At the transition-state theory on RPBE//r2SCAN+rVV10 level, the reaction PH3(g) → PH2* + H* (dissociative adsorption) at the two atoms of one dimer (bare Si and bare Si) on otherwise hydrogen-terminated Si(001) 2x1 surface (2.36 nm² cell) (remark: r2SCAN+rVV10 missed its lab check on barriers) shows a log10 of the rate of crossing the barrier in s⁻¹ (from the gas at 1 Torr, per free site, 400 °C) of 2.0, a log10 of the rate of crossing the barrier in s⁻¹ (from the gas at 1 Torr, per free site, 600 °C) of 2.1, a log10 of the rate of crossing the barrier in s⁻¹ (from the gas at 1 Torr, per free site, 800 °C) of 2.3, a log10 of the rate of crossing the barrier in s⁻¹ (from the gas at 1 Torr, per free site, 1000 °C) of 2.4, a log10 of the rate constant of crossing the barrier in s⁻¹ (from the adsorbed state, 400 °C) of 8.8 and a log10 of the rate constant of crossing the barrier in s⁻¹ (from the adsorbed state, 600 °C) of 9.7.